B20 CrGe (P2_13); GGA-PBEsol (remark: without LO-TO splitting); highest optical phonon frequency at Γ 336 cm-1
YPt2Cu (P4/mmm); r²SCAN (remark: without LO-TO splitting); highest optical phonon frequency at Γ 204 cm-1